DFT results

| Compound | Space group | Method | Result |
|---|---|---|---|
| O5 Sc2 Ti1 | Cmcm | r2SCAN | ε∞ 4.44; lowest Γ-point optical vibrational wavenumber 102 1/cm; maximum zone-center phonon frequency with LO-TO splitting 861 1/cm; frequency of the softest polar mode 144 1/cm; static birefringence 1.57 |
| Na2NiTiO4 | P2/c | HSE06, on the structure from r²SCAN+U | ε∞ 3.85 |
| Bi1 Li1 S2 | R3̄m | r2SCAN | ε∞ 8.66; lowest Γ-point optical vibrational wavenumber 55 1/cm; maximum zone-center phonon frequency with LO-TO splitting 332 1/cm; frequency of the softest polar mode 55 1/cm; static birefringence 10.61 |
| InAlO3 | P63/mmc | r2SCAN | ε∞ 3.63; lowest Γ-point optical vibrational wavenumber 96 1/cm; maximum zone-center phonon frequency with LO-TO splitting 783 1/cm; mean polar phonon frequency 348 1/cm |
| ordered In₀.₈₇₅Al₀.₁₂₅As | F4̄3m | r2SCAN | ε∞ 11.97 |
| Na₂BeF₄ (sodium tetrafluoroberyllate) | Ama2 | r2SCAN | ε∞ 1.80; frequency of the lowest-lying optical mode 60 1/cm; maximum zone-center phonon frequency with LO-TO splitting 927 1/cm; reciprocal effective permittivity for polarons (1/ε∞ − 1/ε0) 0.388 |
| Bi₂WO₆ (bismuth tungstate) | Aea2 | HSE06 | ε∞ 5.18; lowest Γ-point optical vibrational wavenumber 50 1/cm; maximum zone-center phonon frequency with LO-TO splitting 1007 1/cm |
| Ge1 O8 Ti3 | P2 | HSE06 | ε∞ 5.41; lowest Γ-point optical vibrational wavenumber 132 1/cm; maximum zone-center phonon frequency with LO-TO splitting 867 1/cm |